Compound, Symmetry, System, Method, Remark, Result
isolated neutral Sn–La atom pair, -, "lowest electronic state found, unrestricted calculation", scalar-relativistic r2SCAN, -, spin-squared expectation value ⟨S²⟩ at 0.8 Å 3.76; spin-squared expectation value ⟨S²⟩ at 0.9 Å 8.76; spin-squared expectation value ⟨S²⟩ at 1 Å 0.75; spin-squared expectation value ⟨S²⟩ at 1.1 Å 0.76; spin-squared expectation value ⟨S²⟩ at 1.2 Å 0.76; spin-squared expectation value ⟨S²⟩ at 1.3 Å 0.76
CuAl2, I4/mcm, "In on Cu's site, rich limits set by the pure elements or spontaneous vacancies, ignoring other compounds", r2SCAN meta-GGA, not checked against measurements, "defect formation energy of dissolved In, Cu-rich chemical potentials, bulk In reference 2.09 eV; defect formation energy of dissolved In, Al-rich chemical potentials, bulk In reference 1.61 eV"
reaction AlCpCl* → AlCl* + (Cp)* on Al/Ni-terminated NiAl(110), -, -, rev-vdW-DF2, -, "d(Al–C) at the transition state for the bond being cleaved 3.23 Å; rigid-slab imaginary frequency at the first-order saddle point, given as a positive number 87 cm^-1; net Bader charge on the adsorbate in the activated complex -0.12 e; ZPE(TS) − ZPE(reactant state) -0.05 eV"
rutile TiO2 with 2 Y for Ti and 1 O vacancy in 8 formula units, -, "lowest arrangement found, (001) film at 0% biaxial strain, space group Imm2, the ideal rutile cell's axes a ≤ b", DFT-LDA, not checked against measurements, cell length a 4.704 Å; cell parameter along the b axis 4.704 Å; unit cell parameter c 3.105 Å; volume per f.u. 34.18 Å³; maximum deviation of the cell angles from 90° 5.9 deg
wurtzite ZnO, P63mc, "N on O's site next to a vacancy of O, charge +2, spin 1/2, about Cs symmetry, nucleus: Zn with 1 N at 1.94 Å and 3 O at 1.98 Å, 1.94 Å from the atom with the most spin", PBEsol on HSE06 geometries, the isotropic part lacks core polarization, isotropic hyperfine coupling constant of ⁶⁷Zn -16.7 MHz; Zn-67 anisotropic HFCC A_dip (A∥ = A_iso + 2A_dip) -2.78 MHz
clean (100) surface of TiN, -, "reaction Si(nBu)(OH)3 → Si(nBu)(OH)2* + OH* (Si(nBu)(OH)3 = butyltrihydroxysilane), lateral cell area: 1.16 nm²", rev-vdW-DF2//r2SCAN+rVV10, r2SCAN+rVV10 missed its lab check on barriers, activation barrier from the adsorbed state 0.67 eV; transition-state energy relative to the separated reactants -1.09 eV
amorphous In-Zn oxide (In:Zn = 1:2), -, "In atom (bonded to 5 O at 2.06 to 2.23 Å), defect-free, quenched sample 2", LAK on r2SCAN geometries, "such values missed their lab check, which had only other elements; a learned potential made the glass", ¹¹⁵In NMR quadrupolar coupling parameter C_Q -110 MHz
model 2 of the a-SiO2/a-InGaZnO4 interface with a nearby oxygen vacancy, -, "5.4 Å into the amorphous SiO2 from interface 1, total charge 0, reaction: Si-Si + NH3 → Si-NH2 + H-Si", r2SCAN+rVV10 + transition-state theory with a kT/h prefactor, one path at one site in one model; not checked against measurements, log10 of the forward rate constant (s⁻¹) from the ZPE-corrected barrier at 125 °C -16.9; log10 of the forward rate constant (s⁻¹) from the ZPE-corrected barrier at 400 °C -4.5; zero-point-corrected log10 of the reverse reaction rate in s⁻¹ at 125 °C -10.9; zero-point-corrected log10 of the reverse reaction rate in s⁻¹ at 400 °C -1.0
pristine Cu(111), -, "one impact of a neutral 25 eV H atom, incident along the normal, on a line that passes 0.71 Å from Cu at the top and 1.90 Å from Cu at the top, slab at 0 K, at the moment of the greatest force on the projectile", r2SCAN molecular dynamics, "one trajectory, not a mean; leaves out the loss to the electrons, which may be larger", net force on the projectile 68.5 eV/Å; rNN(projectile–Cu) 0.82 Å
bare Al(111) surface, -, "O atom (bonded to 2 H, and to Al of the surface) of intact adsorbed H2O, surface coverage 0.91 nm⁻²", r2SCAN ΔSCF on r2SCAN+rVV10 geometries, "its lab check passed, but had no case like this", "EB(O 1s) (EF = 0, calibrated to one experimental line) 534.29 eV"
OH/4H-SiC(0001) (1 OH per surface Si site), -, "etch step (*C)3Si(OH) + HCl(g) → (*C)3SiCl + H2O(g) (HCl replacing OH), periodic slab with a lateral area of 0.98 nm²", RPBE//r2SCAN+rVV10, not checked against measurements; on the hexagonally stacked one of this polytype's two terraces, adsorption energy of the pre-reaction complex (negative if exothermic) 0.01 eV; net energy change from isolated reactants to isolated products 0.51 eV; reaction energy from separated reactants to adsorbed products 0.41 eV; desorption energy of the gas-phase product 0.09 eV
2H-WSe2, -, palladium atom occupying a tungsten lattice site (PdW), G0W0@r2SCAN + r2SCAN+rVV10 relaxation energies, less sure for a partly filled d or f shell; a charge may not be stable; not converged with the cell's size; not checked against measurements, double acceptor level (-/2-) above Ev 1.49 eV
dissociation of adsorbed CH2N into adsorbed HCN and H on Mo/N-terminated β-Mo2N(001), -, -, harmonic transition-state theory on RPBE//rev-vdW-DF2, -, "log10(k1/s⁻¹), forward step, T = 200 °C 8.9; log10(k1/s⁻¹), forward step, T = 300 °C 9.6; log10(k1/s⁻¹), forward step, T = 400 °C 10.1; log10 of the reverse rate constant in s⁻¹ at 300 °C, per site at unit coverages 9.0"
"NH2/NH-terminated amorphous Si3N4 (4.3 NH2/nm², 4.3 NH/nm²)", -, "reaction N-H* + HfCp(NMe2)3 → N-Hf(C5H5)(NMe2)2* + HNMe2 (HfCp(NMe2)3 = (cyclopentadienyl)tris(dimethylamido)hafnium) at a full inhibitor layer of methanesulfonic acid (bound by MeSO3H + NH2* → CH3SO3* + NH3; 3.4 per nm²), less one molecule per cell,, surface cell area 1.16 nm², p = 10 Pa", transition-state theory on r2SCAN+rVV10, not checked against measurements; a spectator ligand has slipped on or left its metal; its edge-sharing tetrahedra may be unusually reactive; no saddle was found; one patch of a glass that a learned potential made; the products lie above the transition state; the slab has a lower form; with estimated vibrations, "log10 of the net rate per site in s⁻¹ at 150 °C, ignoring competing reactions -17.3; log10 of the net rate per site in s⁻¹ at 250 °C, ignoring competing reactions -14.8; log10 of the net rate per site in s⁻¹ at 350 °C, ignoring competing reactions -13.1"
gaseous Co(iPr-amd)3, -, "iPr-amd: N,N'-diisopropylacetamidinato", PBE0-D3(BJ), -, relative energy of the triplet state (singlet = 0) 38.1 kJ/mol
antipolar orthorhombic (Pbca) HfO2 co-doped with 6.25 cat.% La and 3.12 cat.% Mo, -, "relaxed lattice parameters and positions (zero stress), one Hf29La2MoO64 SQS, no configurational averaging", r2SCAN+rVV10, not checked against measurements, theoretical band gap Eg (counting any defect levels) 2.12 eV
the reaction CHCCHCO* → CCCHCO* + H* on Ru(10-11), -, -, harmonic transition-state theory on optB88-vdW//rev-vdW-DF2, the same calculation in rev-vdW-DF2 missed its lab check on barriers, "log10(k1/s⁻¹), forward step, T = 200 °C 4.2; log10(k1/s⁻¹), forward step, T = 300 °C 5.8; log10(k1/s⁻¹), forward step, T = 400 °C 7.0; log10 of the reverse rate constant in s⁻¹ at 300 °C, per site at unit coverages 6.4; log10 of the reactive sticking probability at 300 °C 0.0"
gas-phase ion-pair formation e⁻ + In(CH2SiMe3)Cl2 → In(CH2SiMe3)Cl⁺ + Cl⁻ + e⁻, -, -, ωB97M-V//ωB97X-D3(BJ), not checked against measurements, thermochemical reaction threshold ΔE(0 K) 6.97 eV
tantalum silicide (TaSi2), P6222, "free-standing (0001) slab, 0.44 nm thick,, 2-atomic-layer film with current flowing along [11-20] at 300 K", RPBE on rescaled r2SCAN geometries, not checked against measurements, ballistic conductance normalised to width 3.98 G₀/nm; conductance per unit cross-section in the ballistic limit 0.699 ×10¹⁵ S/m²; ballistic G/A as a fraction of the bulk value 1.89; fraction of bulk conductivity at the same constant scattering time 2.30
NbAl3 intermetallic, I4/mmm, "H bound to the Al vacancy, lowest in energy of the symmetry-distinct Al sites", PBEsol on rescaled r2SCAN geometries, "not checked against measurements; it has a very soft mode at the vacancy, so its vibrations are rough", log₁₀(N_vac/N_host) for a trapped H fraction of 0.5 at T = 100 °C -13.1; log₁₀(N_vac/N_host) for a trapped H fraction of 0.5 at T = 400 °C -7.8; log₁₀(N_vac/N_host) for a trapped H fraction of 0.5 at T = 800 °C -5.4
diamond-cubic Ge, Fd-3m, "interstitial H next to interstitial O, in its lowest form at each charge", DD-r2SCAN, -, "V_rel (q = +1, EF = VBM) 19.5 Å³; charge-state +1 relaxation volume, Fermi level pinned to the conduction band edge 27.2 Å³; biaxial strain coefficient of the defect formation energy ((001) plane, tensile positive), lowest value over all orientations, charge state +1, Fermi energy at the valence-band edge -119 meV/%; upper bound over defect orientations of the formation energy change per unit tensile biaxial strain in the (001) plane, charge +1, Fermi level at VBM -112 meV/%; lowest slope of formation energy vs. tensile strain among defect orientations, uniaxial stress along [110], charge +1, Fermi level at the valence band maximum -99 meV/%; max. dE_f/dε over orientations (uniaxial stress ∥ [110], tensile ε > 0, q = +1, EF = E_VBM) -10 meV/%"
m-ZrO2, -, "nitrogen interstitial migration, path: the lowest for long-range travel within one plane, charge +3", HSE06 hybrid DFT, not checked against measurements, "migration energy barrier 1.64 eV; activation volume for migration (positive when the barrier increases with pressure) 4.4 Å³; dE_m/dε for in-plane biaxial strain, (001) plane (ε > 0 in tension) -64 meV/%; strain coefficient of the migration energy under uniaxial tension along [100] -14 meV/%"
the reaction SiClCH3* → SiCH3* + Cl* on Ni/Si-terminated NiSi(111), -, -, optB88-vdW//rev-vdW-DF2, the same calculation in rev-vdW-DF2 missed its lab check, "forward barrier Ea,fwd, referenced to the adsorbed reactant 0.36 eV"
MoSi2, -, "step along [1-11] on the (110) surface, C11b structure, unreconstructed, one layer high, from the vicinal (2 1 -1) surface with terraces 5.9 Å wide, third lowest-energy edge termination in PBEsol at midway chemical potentials, whose least coordinated atom is Mo with 5 neighbours, with 1 fewer Si atom per period than the crystal and its terraces would have", DFT (PBEsol), such dipoles came out smaller than the few measured ones, step dipole per period along the edge (positive values lower the work function) 0.369 D
baddeleyite-type HfO2, -, "bismuth atom occupying a hafnium lattice site (BiHf), spin-polarized, total moment 1 μB at charge state 0 and 0 μB at charge state -1", HISS, one charge is never the lowest (negative U); such values missed their lab check, classical (Franck-Condon) emission energy for radiative electron capture at charge 0 3.05 eV; E_abs for electron photoemission to the conduction band from q = -1 (vertical) 5.14 eV
amorphous indium gallium zinc oxide with an atomic ratio of In:Ga:Zn = 1:4:1, -, "O atom (bonded to 1 In and 3 Ga; 2.82 Å from the defect) at an O vacancy holding two H (charge 0; as two H on metals; the missing O was bonded to 1 In and 2 Ga; nearest metals Ga at 2.1 Å, Ga at 2.4 Å, In at 2.5 Å, Ga at 2.9 Å and Ga at 3.3 Å)", r2SCAN meta-GGA, "such values missed their lab check; a learned potential made the glass; the sign means little, as η is near 1", nuclear quadrupole coupling constant C_Q of ¹⁷O 2.56 MHz; electric field gradient asymmetry parameter 0.91
"ClF3 on Si0.5Ge0.5(100) whose Si–Ge dimers carry OH on Si and H on Ge, alternating sides along the row", -, "molecular adsorption, coverage 0.82 nm⁻²", r2SCAN+rVV10, "one random arrangement of the alloy; at best metastable, as a reacted form is lower in r2SCAN+rVV10", "minimum Cl-H distance between adsorbate Cl and surface H 1.61 Å; minimum H-bond length, surface O-H···F (H···acceptor distance) 1.71 Å; largest adsorption-induced change in Cl-F bond length 0.172 Å"
pristine W(110), -, "reaction Ru(tmm)(CO)3 → C7H5O3Ru* + H* (by C-H scission; Ru(tmm)(CO)3 = tricarbonyl(trimethylenemethane)ruthenium) at a full inhibitor layer of butanethiol (bound by BuSH → C4H9* + S* + ½ H2; 2.7 per nm²), lateral cell area: 1.48 nm²", rev-vdW-DF2//r2SCAN+rVV10, "not checked against measurements; an unconfirmed saddle; the inhibitors move aside, over an unknown barrier", "transition-state energy relative to the separated reactants 0.69 eV; activation barrier from the adsorbed state 1.20 eV; ΔETS, inhibited minus uninhibited surface, each at its best site 5.69 eV"
amorphous In-Ga-Zn oxide (In:Ga:Zn = 1:3:2), -, "O atom (bonded to 2 Ga and 1 Zn; to 2 Ga and 2 Zn without the defect; 2.68 Å from the defect) at interstitial H (charge -1; as H on metal; nearest metals Ga at 1.6 Å, Zn at 2.0 Å, Ga at 2.6 Å, Ga at 2.9 Å and Ga at 3.0 Å)", LAK on r2SCAN geometries, such values missed their lab check; a learned potential made the glass; usually not the lowest form at this charge, nuclear quadrupole coupling constant C_Q of ¹⁷O 4.00 MHz
gaseous ScCl3(C2H4)⁺, -, "doublet, rearranged, cation of: trichloro(ethylene)scandium", ωB97X-D3(BJ), -, net atomic charge of scandium in the Hirshfeld scheme 0.69 e; minimum Hirshfeld charge on a single Cl atom -0.15 e; maximum Hirshfeld partial charge among the Cl atoms 0.16 e; Hirshfeld spin on Sc 0.14; lowest spin population on an individual chlorine atom from Hirshfeld analysis 0.01; highest Hirshfeld atomic spin density on any Cl atom 0.06
amorphous SiO2 film on a β-Ga2O3(001) substrate, -, mean line of the regular Si atoms inside the amorphous SiO2 in a stack, PBEsol ΔSCF on HSE06 geometries, one small model of the interface, "core-level Si 2p binding energy (from the valence band maximum of β-Ga2O3, calibrated to one measured line) 100.57 eV"
rutile SnO2, -, "fluorine–gallium complex (FO–GaSn), defect charge of 0", r2SCAN meta-GGA, such values missed their lab check, "O 1s ΔBE (initial state, defective minus perfect crystal, 2-atom average at 3.9 Å from the defect center) 0.14 eV"